Computed values

With r²SCAN, we obtain for the Zn4Ni (211) surface (Im-3m) (spin-unpolarized) a surface energy per unit area of 1.0 J m⁻².
Calculations on the Mg3Y6O2N2Se6F2 (-111) surface (P-1) with r2SCAN+rVV10 yield a surface energy per unit area of 0.8 J m⁻².
Calculations on the PtTa (111) surface (Pmma) with GGA-PBEsol yield a surface energy per unit area of 2.6 J m⁻².
With r2SCAN+rVV10, we obtain for the (001) surface of CoTe3 (P2/m) (no spin) a surface energy per unit area of 0.3 J m⁻².
With r2SCAN+rVV10, we obtain for the W2Nb3Si3C (20-1) surface (C2/m) a surface energy per unit area of 2.8 J m⁻².
With r²SCAN, we obtain for the Mo2HfN4 (100) surface (Pnnm) a surface energy per unit area of 2.5 J m⁻².
With r²SCAN, we obtain for the OsRuLaSi2 (103) surface (P4/nmm) a surface energy per unit area of 1.6 J m⁻².
With r²SCAN, we obtain for the PbGeS4 (011) surface (P21/c) (remark: perhaps lowered by a distortion) a surface energy per unit area of 0.1 J m⁻².
Calculations on the OsNiSr4O8 (100) surface (Cmmm) with r²SCAN yield a surface energy per unit area of 0.9 J m⁻².
With r²SCAN, we obtain for the Sn2AuPtLa (111) surface (P21/m) (remark: perhaps lowered by a distortion) a surface energy per unit area of 1.0 J m⁻².
With r²SCAN, we obtain for the TaO5P (011) surface (Pnma) a surface energy per unit area of 1.0 J m⁻².
With r²SCAN, we obtain for the W3Sc2O12 (01-12) surface (R-3c) a surface energy per unit area of 0.4 J m⁻².
Calculations on the SnHgSCl2 (001) surface (Cmcm) with r²SCAN yield a surface energy per unit area of 0.2 J m⁻².
With r²SCAN, we obtain for the (221) surface of Ni2ZrAl (Fm-3m) (no spin) a surface energy per unit area of 2.1 J m⁻².
Calculations on the K2N2O5 (112) surface (P1) with r²SCAN (remark: may be polar) yield a surface energy per unit area of 0.2 J m⁻².
With r²SCAN, we obtain for the Rh4Ca3Ge13 (210) surface (Pm-3n) (remark: perhaps lowered by a distortion) a surface energy per unit area of 0.9 J m⁻².